Computed values

At the HSE06 hybrid DFT level, SnGeSi<sub>6</sub> [Pmm2, No. 25] (at 1 GPa) shows an a-axis lattice constant of 3.942 Å, a length of lattice vector b of 3.942 Å, a cell parameter along the c axis of 11.20 Å, a density ρ of 3.432 g/cm3, an average nearest-neighbor distance ⟨d<sub>NN</sub>⟩ of 2.392 Å and a minimum first-shell coordination distance d<sub>min</sub> of Ge of 2.405 Å.
At the DFT (PBEsol) level, Ba<sub>2</sub>GeO<sub>4</sub> [Ama2, No. 40] shows an ε<sub>s</sub> of 18.
According to DFT (PBEsol), MoAlB<sub>4</sub> [P6/mmm, No. 191] has a ΔE<sub>f</sub> of -0.2 eV per atom.
At the r2SCAN meta-GGA level, wurtzite-derived Mg<sub>2</sub>SbN<sub>3</sub> shows a volume of 13 Å³ per atom.
At the LAK level, Mg<sub>6</sub>AgGa [I4/mmm, No. 139] shows a DOS within ~0.2 eV of E<sub>F</sub> of 0.317 states/eV per atom.
At the optB88-vdW level, Ti2FeIr2PdAl2 [P-4m2] (remark: doubtful: it includes the strain energy of another functional's geometry) shows a ΔE<sub>f</sub> of -0.9 eV per atom.
At the DFT (PBEsol) level, MgZrPdGa [F-43m, No. 216] shows a DOS within ~0.2 eV of E<sub>F</sub> of 0.404 states/eV per atom, a Fermi velocity averaged over the Fermi surface of 5.582 10⁵ m/s, a G<sub>VRH</sub> of 36.83 GPa, a modulus of elasticity (Hill average) of 99.78 GPa, an elastic modulus C<sub>11</sub> of 136.0 GPa and an elastic modulus C<sub>12</sub> of 103.6 GPa.
At the MGGAC level, Be<sub>2</sub>SSe [I-42d, No. 122] shows a theoretical energy gap of 3.9 eV.
According to DFT (PBEsol), LiNaGa<sub>2</sub>S<sub>4</sub> [I-4, No. 82] has a hole eff. mass (directional harmonic avg.) of 0.677 m₀, a G<sub>VRH</sub> of 15.04 GPa, a modulus of elasticity (Hill average) of 40.23 GPa, an elastic modulus C<sub>11</sub> of 71.13 GPa, an elastic modulus C<sub>12</sub> of 29.34 GPa and an elastic modulus C<sub>13</sub> of 36.87 GPa.
According to MS-B86bl, CsLiMnTe<sub>2</sub> [I-4m2, No. 119] (-1.6% biaxial strain in the (001) plane) (remark: not the ground state) has a net magnetization of 1.0 μB/atom.
At the DFT (PBEsol) level, Cd<sub>2</sub>Hg<sub>2</sub>Se<sub>3</sub>Te [R3m, No. 160] shows a bulk modulus B<sub>0</sub> of 48 GPa.
At the vdW-DF3-opt2 level, Zn4Cu4As3P [I4mm] shows a DOS within ~0.4 eV of E<sub>F</sub> of 0.258 states/eV per atom.
According to DFT-LDA, MoFe<sub>2</sub>ScN [P4/mmm, No. 123] (remark: not the ground state) has a net magnetization of 0.8 μB/atom.
At the DFT (PBEsol) level, YPd<sub>2</sub>Al [P6<sub>3</sub>/mmc, No. 194] (at 9 GPa) shows a lowest zone-center optical phonon frequency (negative if imaginary) of 84.66 1/cm.
According to PET-OMat-S (machine-learned potential), Ti<sub>4</sub>IrAu [P4/mmm, No. 123] has a bulk modulus B<sub>0</sub> of 145 GPa.
At the MACE-MPA-0 (machine-learned potential) level, Ta<sub>4</sub>Cr<sub>3</sub> [I4/mmm, No. 139] (on the lattice of Ta4Mo3) shows a lowest zone-center optical phonon frequency (negative if imaginary) of 49.72 1/cm.
According to TM, AuCu<sub>4</sub>Ag [F-43m, No. 216] (on the lattice of AuCu4In) has a theoretical energy gap of 0.0 eV.
According to DFT (PBEsol), ZnTaVO6 [P1] (+1% biaxial strain in the (001) plane) has an E(ε) − E(0) of 0.721 meV atom⁻¹ and an average in-plane normal stress (+ tensile, − compressive) of 0.808 GPa.
At the r2SCAN meta-GGA level, Nb2Co3Al [Cmmm] shows a DOS within ~0.2 eV of E<sub>F</sub> of 0.926 states/eV per atom.
At the SCAN0 level, RbNaGe<sub>2</sub>H<sub>6</sub> [Pm, No. 6] shows a theoretical energy gap of 3.8 eV.
According to DFT (PBEsol), Mg<sub>3</sub>Zn<sub>3</sub>S<sub>4</sub>Te<sub>2</sub> [P3m1, No. 156] has a volume of 24 Å³ per atom.
According to PET-MAD-S 1.6 (machine-learned potential), MgGa<sub>4</sub>P<sub>4</sub>S [R3m, No. 160] has a volume of 21 Å³ per atom.
At the DFT (PBEsol) level, NiCu<sub>2</sub>In<sub>4</sub> [R-3m, No. 166] (on the lattice of NiAu2In4) shows a DOS within ~0.2 eV of E<sub>F</sub> of 0.461 states/eV per atom.
According to r²SCAN+rVV10, WTaS<sub>3</sub>Se [P3m1, No. 156] has a DOS within ~0.2 eV of E<sub>F</sub> of 0.404 states/eV per atom.